Within r2SCAN, SrPt2SnSb (P21/m, No. 11) is found to have an Im ε_inter at ħω = 0.5 eV of 38, an Im ε_inter at ħω = 0.75 eV of 44, an Im ε_inter at ħω = 1 eV of 42, an Im ε_inter at ħω = 1.25 eV of 27, an Im ε_inter at ħω = 1.5 eV of 23 and an Im ε_inter at ħω = 2 eV of 14.
YRh2PdB (P4/mmm, No. 123) was studied in r2SCAN, where its Im ε_inter at ħω = 0.5 eV equals 9.1, its Im ε_inter at ħω = 0.75 eV equals 14, its Im ε_inter at ħω = 1 eV equals 18, its Im ε_inter at ħω = 1.25 eV equals 23, its Im ε_inter at ħω = 1.5 eV equals 34 and its Im ε_inter at ħω = 2 eV equals 33.
Within r2SCAN, hcp Pt (P63/mmc) is found to have an Im ε_inter at ħω = 0.5 eV of 110, an Im ε_inter at ħω = 0.75 eV of 66, an Im ε_inter at ħω = 1 eV of 43, an Im ε_inter at ħω = 1.25 eV of 31, an Im ε_inter at ħω = 1.5 eV of 23 and an Im ε_inter at ħω = 2 eV of 15.
Within r2SCAN, TiNbCu2Ge4 (P4mm, No. 99) is found to have an Im ε_inter at ħω = 0.5 eV of 26, an Im ε_inter at ħω = 0.75 eV of 32, an Im ε_inter at ħω = 1 eV of 28, an Im ε_inter at ħω = 1.25 eV of 29, an Im ε_inter at ħω = 1.5 eV of 37 and an Im ε_inter at ħω = 2 eV of 26.
Zr5In2Ge2 (Cmce, No. 64) was studied in r2SCAN, where its Im ε_inter at ħω = 0.5 eV equals 46, its Im ε_inter at ħω = 0.75 eV equals 36, its Im ε_inter at ħω = 1 eV equals 31, its Im ε_inter at ħω = 1.25 eV equals 23, its Im ε_inter at ħω = 1.5 eV equals 22 and its Im ε_inter at ħω = 2 eV equals 18.
Within r2SCAN, BaAl3Si (I4mm, No. 107) is found to have an Im ε_inter at ħω = 0.5 eV of 31, an Im ε_inter at ħω = 0.75 eV of 32, an Im ε_inter at ħω = 1 eV of 26, an Im ε_inter at ħω = 1.25 eV of 24, an Im ε_inter at ħω = 1.5 eV of 22 and an Im ε_inter at ħω = 2 eV of 27.
Within r2SCAN, Mg3InGa4 (Pmma) is found to have an Im ε_inter at ħω = 3 eV of 7.8 and an Im ε_inter at ħω = 5 eV of 1.5.
Sc6Ir5Al (Immm, No. 71) was studied in r2SCAN, where its Im ε_inter at ħω = 3 eV equals 8.1 and its Im ε_inter at ħω = 5 eV equals 16.
Mg2Ag9Ga (P4/mmm, No. 123) was studied in r2SCAN, where its Im ε_inter at ħω = 0.5 eV equals 83, its Im ε_inter at ħω = 0.75 eV equals 27, its Im ε_inter at ħω = 1 eV equals 13, its Im ε_inter at ħω = 1.25 eV equals 6.6, its Im ε_inter at ħω = 1.5 eV equals 3.9 and its Im ε_inter at ħω = 2 eV equals 3.5.
BiSc4TeSe2 (P2/m, No. 10) was studied in r2SCAN, where its Im ε_inter at ħω = 3 eV equals 9.2 and its Im ε_inter at ħω = 5 eV equals 8.1.
TiNb4Zn (P4/mmm, No. 123) was studied in r2SCAN, where its Im ε_inter at ħω = 3 eV equals 18 and its Im ε_inter at ħω = 5 eV equals 12.
Within r2SCAN, SrMg2Ag4Zn (R-3m, No. 166) is found to have an Im ε_inter at ħω = 3 eV of 5.7 and an Im ε_inter at ħω = 5 eV of 2.9.
Within r2SCAN, Sc2In2S (R-3m) is found to have an Im ε_inter at ħω = 3 eV of 12 and an Im ε_inter at ħω = 5 eV of 4.6.
Within r2SCAN, Ba3Cu4As4 (C2/m, No. 12) is found to have an Im ε_inter at ħω = 3 eV of 9.2 and an Im ε_inter at ħω = 5 eV of 7.4.
ScHf3C2Se2 (P3m1, No. 156) was studied in r2SCAN, where its Im ε_inter at ħω = 3 eV equals 9.8 and its Im ε_inter at ħω = 5 eV equals 10.
NiGeTe (P21/c, No. 14) was studied in r2SCAN, where its Im ε_inter at ħω = 3 eV equals 21 and its Im ε_inter at ħω = 5 eV equals 7.8.